DFT results

gas-phase dissociation Zn(OH)(Me-amd) → Zn(Me-amd) + OH, Me-amd: N,N'-dimethylacetamidinato
functional: r2SCAN-D4//ωB97X-D3(BJ)
remark: not checked against measurements
bond dissociation energy (BDE) at 0 K: 4.12 eV

gas-phase dissociation Ga(OiPr)2 → Ga(OiPr) + OiPr
functional: B2GP-PLYP-D3(BJ)//ωB97X-D3(BJ)
remark: not checked against measurements
bond dissociation energy (BDE) at 0 K: 1.68 eV

gas-phase bond fission of BHFCl yielding BHCl + F
functional: ωB97M-V//ωB97X-D3(BJ)
remark: not checked against measurements
bond dissociation energy (BDE) at 0 K: 7.27 eV

gas-phase dissociation Ir(MeCp)2 → Ir(MeCp) + MeCp
functional: B2GP-PLYP-D3(BJ)//ωB97X-D3(BJ)
remark: not checked against measurements
bond dissociation energy (BDE) at 0 K: 4.98 eV

gas-phase dissociation B(NHMe)3 → B(NHMe)2 + NHMe
functional: B2GP-PLYP-D3(BJ)//ωB97X-D3(BJ)
remark: not checked against measurements
bond dissociation energy (BDE) at 0 K: 5.01 eV

gas-phase dissociation BuPO3H2 → nBu + PO(OH)2, parent molecule: butylphosphonic acid
functional: B2GP-PLYP-D3(BJ)//ωB97X-D3(BJ)
remark: not checked against measurements
bond dissociation energy (BDE) at 0 K: 3.84 eV

the gas-phase dissociation MoOCl(OtBu) → MoCl(OtBu) + O
functional: ωB97M-V//ωB97X-D3(BJ)
remark: not checked against measurements
bond dissociation energy (BDE) at 0 K: 6.63 eV

the gas-phase dissociation Ge(SiH3) → Ge + SiH3
functional: ωB97M-V//ωB97X-D3(BJ)
remark: not checked against measurements; an atom's spin-orbit lowering may be too small
bond dissociation energy (BDE) at 0 K: 2.36 eV

the gas-phase dissociation MoOF3 → MoOF2 + F
functional: B2GP-PLYP-D3(BJ)//ωB97X-D3(BJ)
remark: not checked against measurements
bond dissociation energy (BDE) at 0 K: 4.68 eV

gas-phase dissociation Ru(EtCp)Et(CO)2 → RuEt(CO)2 + EtCp
functional: B2GP-PLYP-D3(BJ)//ωB97X-D3(BJ)
remark: not checked against measurements
bond dissociation energy (BDE) at 0 K: 4.17 eV

the gas-phase dissociation Ta(OEt)5 → Ta(OEt)4 + OEt
functional: ωB97M-V//ωB97X-D3(BJ)
remark: not checked against measurements; a structure keeps a stray imaginary mode
bond dissociation energy (BDE) at 0 K: 4.43 eV

BCl<sub>2</sub> + NSi<sub>2</sub>H<sub>6</sub> dissociation channel of the isolated BCl<sub>2</sub>(NSi<sub>2</sub>H<sub>6</sub>) molecule
functional: r2SCAN-D4//ωB97X-D3(BJ)
remark: not checked against measurements
bond dissociation energy (BDE) at 0 K: 5.41 eV

SnF<sub>4</sub> + C<sub>2</sub>H<sub>4</sub> dissociation channel of the isolated SnF<sub>4</sub>(C<sub>2</sub>H<sub>4</sub>) molecule
functional: B2GP-PLYP-D3(BJ)//ωB97X-D3(BJ)
remark: not checked against measurements
bond dissociation energy (BDE) at 0 K: 0.35 eV

SbCl<sub>2</sub> + NCO dissociation channel of the isolated SbCl<sub>2</sub>(NCO) molecule
functional: r2SCAN-D4//ωB97X-D3(BJ)
remark: not checked against measurements
bond dissociation energy (BDE) at 0 K: 3.25 eV

the gas-phase dissociation HOBr → OH + Br
functional: PBE0-D3(BJ)//ωB97X-D3(BJ)
remark: not checked against measurements
bond dissociation energy (BDE) at 0 K: 2.04 eV

gas-phase dissociation BH(OtBu) → B(OtBu) + H
functional: ωB97M-V//ωB97X-D3(BJ)
remark: not checked against measurements
bond dissociation energy (BDE) at 0 K: 2.18 eV

gas-phase bond fission of MnBr(CO) yielding Mn(CO) + Br
functional: r2SCAN-D4//ωB97X-D3(BJ)
remark: not checked against measurements; a ligand is only loosely held, with no true bond
bond dissociation energy (BDE) at 0 K: 4.48 eV

gas-phase dissociation CoCp(CO) → Co(CO) + Cp
functional: B2GP-PLYP-D3(BJ)//ωB97X-D3(BJ)
remark: not checked against measurements
bond dissociation energy (BDE) at 0 K: 4.08 eV

gas-phase dissociation SiF3(OiPr) → SiF2(OiPr) + F
functional: ωB97M-V//ωB97X-D3(BJ)
remark: not checked against measurements
bond dissociation energy (BDE) at 0 K: 7.06 eV

Ta(NH<sub>2</sub>)<sub>2</sub> + NH<sub>2</sub> dissociation channel of the isolated Ta(NH<sub>2</sub>)<sub>3</sub> molecule
functional: PBE0-D3(BJ)//ωB97X-D3(BJ)
remark: not checked against measurements
bond dissociation energy (BDE) at 0 K: 4.22 eV

gas-phase dissociation AlCl2(NEtMe) → AlCl(NEtMe) + Cl
functional: r2SCAN-D4//ωB97X-D3(BJ)
remark: not checked against measurements
bond dissociation energy (BDE) at 0 K: 4.99 eV

TiCl<sub>2</sub> + NH<sub>3</sub> dissociation channel of the isolated TiCl<sub>2</sub>(NH<sub>3</sub>) molecule
functional: r2SCAN-D4//ωB97X-D3(BJ)
remark: not checked against measurements
bond dissociation energy (BDE) at 0 K: 1.26 eV

the gas-phase dissociation GaOF → GaO + F
functional: PBE0-D3(BJ)//ωB97X-D3(BJ)
remark: not checked against measurements
bond dissociation energy (BDE) at 0 K: 4.49 eV

gas-phase dissociation BF3(OMe2) → BF2(OMe2) + F
functional: CCSD(T)//ωB97X-D3(BJ)
remark: not checked against measurements
bond dissociation energy (BDE) at 0 K: 7.45 eV